Computed values

Within DFT (r2SCAN), Cd replacing Al (CdAl) in Ag2Zn3Al2 [C2/m] (sublattice concentration 1/8) is found to have a lattice parameter along the a axis of 8.694 Å, a cell parameter along the b axis of 3.869 Å, a unit-cell parameter c of 6.600 Å, an average distance from the impurity site to the 12 nearest atoms of 2.893 Å and an atomic volume change ΔΩ/Ω_0 of 0.723 %.
Within DFT (r2SCAN), Nb3Rh7 [C2/m] is found to have a lattice parameter along the a axis of 14.19 Å, a cell parameter along the b axis of 3.894 Å, a unit-cell parameter c of 5.491 Å, a ρ of 11.22 g cm⁻³, a ⟨d_NN⟩ of 2.677 Å and a conventional unit cell angle β of 103.1 degrees.
Se substituting for Cl (next to 5 Ag and 1 Na) in NaAg2Cl3 [I4/mmm] (1 in 15) was studied in DFT (r2SCAN), where its lattice parameter along the a axis equals 3.909 Å, its unit-cell parameter c equals 16.91 Å, its average distance from the impurity site to the 6 nearest atoms equals 2.718 Å and its atomic volume change ΔΩ/Ω_0 equals 0.100 %.
Within DFT (r2SCAN), Ga replacing Zn (GaZn) (site 2 of 3) in ordered Mg0.5Zn0.5Se [P1] (sublattice concentration 1/6) is found to have a lattice parameter along the a axis of 4.150 Å, a cell parameter along the b axis of 6.685 Å, a unit-cell parameter c of 10.96 Å, an average distance from the impurity site to the 4 nearest atoms of 2.590 Å and an atomic volume change ΔΩ/Ω_0 of 1.652 %.
Sc replacing Ag (ScAg) in CuAl2-type AgIn2 (sublattice concentration 1/8) was studied in DFT (r2SCAN) (remark: doubtful: the k-mesh, or the interpolation on it, may be too coarse), where its lattice parameter along the a axis equals 6.928 Å and its unit-cell parameter c equals 5.693 Å.
Within DFT (r2SCAN), Se replacing Sb (SeSb) (next to 1 Al, 1 Ga and 2 In) in InGaAlSb3 [Cm] (sublattice concentration 1/18) is found to have a lattice parameter along the a axis of 14.68 Å, a cell parameter along the b axis of 4.455 Å, a unit-cell parameter c of 6.300 Å, an average distance from the impurity site to the 4 nearest atoms of 2.699 Å and an atomic volume change ΔΩ/Ω_0 of 0.129 %.
Within hybrid DFT (HSE06), RbLi2BiCl6 [R-3] is found to have a lattice parameter along the a axis of 6.671 Å and a unit-cell parameter c of 23.75 Å.
Within DFT-PBEsol, Ag2ZrCl6 [R-3] is found to have a lattice parameter along the a axis of 6.588 Å, a unit-cell parameter c of 17.51 Å, a ρ of 3.933 g cm⁻³, a ⟨d_NN⟩ of 2.493 Å and a minimum interatomic distance of 2.468 Å.
Si replacing P (SiP) (site 2 of 3) in AlB6N4P3 [R3m] (dopant: Si, 16.7%) was studied in DFT (r2SCAN), where its lattice parameter along the a axis equals 2.937 Å, its unit-cell parameter c equals 51.23 Å, its average distance from the impurity site to the 4 nearest atoms equals 1.990 Å and its atomic volume change ΔΩ/Ω_0 equals 0.283 %.
Cu replacing Au (CuAu) in ZrPd9Au2 [P4/mmm] (sublattice concentration 1/4) was studied in DFT (r2SCAN), where its lattice parameter along the a axis equals 3.963 Å, its unit-cell parameter c equals 11.85 Å, its average distance from the impurity site to the 12 nearest atoms equals 2.771 Å and its atomic volume change ΔΩ/Ω_0 equals -1.348 %.
Within r2SCAN+rVV10, I replacing S (IS) (site 1 of 2) in ordered GeS0.25Se0.75 [Pm] (sublattice concentration 1/4) is found to have a lattice parameter along the a axis of 9.106 Å, a cell parameter along the b axis of 3.770 Å, a unit-cell parameter c of 11.88 Å, an average distance from the impurity site to the 3 nearest atoms of 2.994 Å and an atomic volume change ΔΩ/Ω_0 of 1.844 %.
Au replacing Ge (AuGe) in GeAs2Te4 [R-3m] (sublattice concentration 1/4) was studied in r2SCAN+rVV10, where its lattice parameter along the a axis equals 4.080 Å, its unit-cell parameter c equals 39.23 Å, its average distance from the impurity site to the 6 nearest atoms equals 2.895 Å and its atomic volume change ΔΩ/Ω_0 equals -2.954 %.
S replacing C (S(C)) in VMoC [Pca2_1] (sublattice concentration 1/8) was studied in DFT (r2SCAN), where its lattice parameter along the a axis equals 5.982 Å, its cell parameter along the b axis equals 4.619 Å, its unit-cell parameter c equals 5.205 Å, its average distance from the impurity site to the 6 nearest atoms equals 2.260 Å and its atomic volume change ΔΩ/Ω_0 equals 3.447 %.
Y substituting for Sc (next to 3 Ga, 1 Ni, 4 Ru and 6 Sc) in Sc4Ru2NiGa [R-3m] (1 in 16) was studied in DFT (r2SCAN), where its lattice parameter along the a axis equals 4.569 Å, its unit-cell parameter c equals 22.42 Å, its average distance from the impurity site to the 14 nearest atoms equals 3.051 Å and its atomic volume change ΔΩ/Ω_0 equals 1.412 %.
Sr replacing Y (SrY) in YWB4 [Pbam] (sublattice concentration 1/8) was studied in DFT (r2SCAN), where its lattice parameter along the a axis equals 6.044 Å, its cell parameter along the b axis equals 11.71 Å, its unit-cell parameter c equals 3.624 Å, its average distance from the impurity site to the 18 nearest atoms equals 2.867 Å and its atomic volume change ΔΩ/Ω_0 equals 0.814 %.
Within DFT (r2SCAN), Te substituting for P (site 5 of 8) in In5Ga3P8 [Cm] (1 in 24) is found to have a lattice parameter along the a axis of 7.089 Å, a cell parameter along the b axis of 4.083 Å, a unit-cell parameter c of 26.84 Å, an average distance from the impurity site to the 4 nearest atoms of 2.848 Å and an atomic volume change ΔΩ/Ω_0 of 2.201 %.
BiAsSe3 [R3m] was studied in r2SCAN+rVV10, where its lattice parameter along the a axis equals 3.954 Å and its unit-cell parameter c equals 28.74 Å.
Within DFT (r2SCAN), Te replacing In (TeIn) in delafossite silver indium oxide (sublattice concentration 1/7) is found to have a lattice parameter along the a axis of 3.308 Å, a unit-cell parameter c of 19.19 Å, an average distance from the impurity site to the 6 nearest atoms of 2.188 Å and an atomic volume change ΔΩ/Ω_0 of 2.743 %.
Within DFT (r2SCAN), CdZn6Se7 [R3m] is found to have a lattice parameter along the a axis of 4.044 Å and a unit-cell parameter c of 69.81 Å.
Within DFT (r2SCAN), InAlBSb3 [Cm] is found to have a lattice parameter along the a axis of 14.07 Å, a cell parameter along the b axis of 4.184 Å, a unit-cell parameter c of 6.095 Å, a ρ of 5.315 g cm⁻³, a ⟨d_NN⟩ of 2.457 Å and a conventional unit cell angle β of 115.6 degrees.
P replacing S (PS) (site 3 of 4) in ordered ZnS0.5Se0.375Te0.125 [P3m1] (sublattice concentration 1/12) was studied in DFT (r2SCAN), where its lattice parameter along the a axis equals 3.938 Å, its unit-cell parameter c equals 26.00 Å, its average distance from the impurity site to the 4 nearest atoms equals 2.322 Å and its atomic volume change ΔΩ/Ω_0 equals 0.093 %.
Hg substituting for In in ZnInAlTe4 [I-4] (1 in 5) was studied in DFT (r2SCAN), where its lattice parameter along the a axis equals 6.190 Å, its unit-cell parameter c equals 11.96 Å, its average distance from the impurity site to the 4 nearest atoms equals 2.832 Å and its atomic volume change ΔΩ/Ω_0 equals -0.480 %.
Ga replacing Pd (GaPd) in C11b Ti2Pd (sublattice concentration 1/9) was studied in DFT (r2SCAN), where its lattice parameter along the a axis equals 3.088 Å, its unit-cell parameter c equals 10.07 Å, its average distance from the impurity site to the 8 nearest atoms equals 2.748 Å and its atomic volume change ΔΩ/Ω_0 equals 0.454 %.
Al substituting for Ge (next to 3 Si and 1 Sn) in Sn2Ge3Si3 [P3m1] (under -1.5% of biaxial strain in the (0001) plane (on the ordered crystal's own axes), 16.7% Al) was studied in DFT-PBEsol, where its lattice parameter along the a axis equals 4.033 Å, its unit-cell parameter c equals 13.72 Å, its average distance from the impurity site to the 4 nearest atoms equals 2.520 Å and its atomic volume change ΔΩ/Ω_0 equals 1.231 %.